First-principles data

the reaction Ir(MeCp)(chd)* → Ir(chd)* + (MeCp)* on Ir(111) precovered with 5.6 CO per nm², 1.61 nm² cell, chd: 1,3-cyclohexadiene by harmonic transition-state theory on rev-vdW-DF2 (remark: this method missed its lab check on clean surfaces' barriers; any barrier to entering the layer is left out; DFT didn't follow the whole path) => log10 of the reaction probability per collision from the gas (300 °C, if the layer doesn't block it) -4.2
H abstraction step Mo(N(CH₃)₂)4* → Mo(CH₃NCH₂)(N(CH₃)₂)3* + H* on molybdenum(321) at a CO precoverage of 6.6 nm⁻², cell cross-section 1.67 nm^2 by harmonic transition-state theory on RPBE//rev-vdW-DF2 (remark: may be too fast, as any rise to the separated fragments isn't counted) => log10 of the reaction probability per collision from the gas (300 °C, if the layer doesn't block it) -21.1
reaction Ru(MeCp)2* → Ru(MeCp)* + (MeCp)* on Ru(0001) precovered with 7.5 CO per nm², cell cross-section 1.59 nm^2 by harmonic transition-state theory on RPBE//rev-vdW-DF2 (remark: any barrier to entering the layer is left out; may be too fast, as any rise to the separated fragments isn't counted) => log10 of the reaction probability per collision from the gas (300 °C, if the layer doesn't block it) -31.9
the reaction Rh(C2H4)2(acac)* → Rh(CH3C(O)CHC(CH2)O)(C2H4)2* + H* on Rh(211) precovered with 1.7 acac per nm², 1.78 nm² cell, acac: acetylacetonate by harmonic transition-state theory on RPBE//rev-vdW-DF2 (remark: any barrier to entering the layer is left out; may be too fast, as any rise to the separated fragments isn't counted) => log10 of the reaction probability per collision from the gas (300 °C, if the layer doesn't block it) -30.2